Calculated properties

formula; system; method; remark; energy of the transition state less that on the clean surface, both relative to the gas [eV]
CH₃CH₂I* → C₂H₅* + I* on Ru(0001) at a precoverage of 1.3 COD per nm²; 1.59 nm² cell, cod: 1,5-cyclooctadiene; r²SCAN+rVV10//rev-vdW-DF2; "the same calculation in rev-vdW-DF2 missed its lab check on clean surfaces' barriers; the clean surface's cell may differ in width; further bonds break past the saddle"; 0.23